DFT results

## CsCl-type MnPd, sheared by +5.4% between the [110] and [001] axes
HSE03 results
remark: not the ground state
density of states within about 0.2 eV of the Fermi energy: 0.424 states/eV per atom
spin polarization ratio near the Fermi energy: -32.26 %
maximum local spin moment: 4.464 μB
E(ε) − E(0): 10.70 meV/atom
σ_shear: 4.012 GPa
observed: unstrained MnPd (P4/mmm): ordered moment = 4.4 μB (for Mn, neutron diffraction)

## Ga2Al2N3As in P3m1, No. 156, (0001)-plane biaxial strain: +3%, cell clamped out of plane
GGA-PBEsol results
density of states within about 0.2 eV of the Fermi energy: 0.129 states/eV per atom
E(ε) − E(0): 21.40 meV/atom
average in-plane stress (tensile positive): 7.939 GPa

## MnCo in Pm-3m
GGA-PBEsol results
density of states within about 0.2 eV of the Fermi energy: 0.899 states/eV per atom
average vF: 3.184 10⁵ m/s
spin polarization ratio near the Fermi energy: 81.74 %
maximum local spin moment: 2.715 μB

## Mo2Al in Fmmm, No. 69
r2SCAN+SOC results
density of states within about 0.2 eV of the Fermi energy: 0.589 states/eV per atom
average vF: 5.648 10⁵ m/s

## MAX-phase Nb2GaC, biaxially strained by +0.75% in the (0001) plane
r2SCAN+D3(BJ)-ATM+SOC results
density of states within about 0.2 eV of the Fermi energy: 0.428 states/eV per atom
E(ε) − E(0): 1.491 meV/atom
average in-plane stress (tensile positive): 2.079 GPa

## Sc3Pt2Zn in P4/mmm, No. 123
HSE results
remark: doubtful
density of states within about 0.2 eV of the Fermi energy: 0.375 states/eV per atom

## V3Nb3Pt2 in Pmm2, No. 25, using the Ta3Nb3Pt2 cell parameters
r2SCAN+D3(BJ)-ATM results
density of states within about 0.2 eV of the Fermi energy: 0.863 states/eV per atom
spin polarization ratio near the Fermi energy: 38.63 %
maximum local spin moment: 1.583 μB

## VWPt2 in Cmmm, No. 65
WC results
density of states within about 0.2 eV of the Fermi energy: 0.841 states/eV per atom
average vF: 3.733 10⁵ m/s